DFT results

At the DFT (PBEsol) level, PbGeSi2O8 (C2/m) (remark: doubtful) shows a mean high-frequency relative permittivity of 4.651 and a static refractive index n(0) averaged over directions of 2.157.

According to PBE+D4, a free-standing 2D crystal of AgGaSSe has a near-Fermi-level density of states (DOS, window half-width ≈ 0.2 eV) of 0.641 states/eV per atom.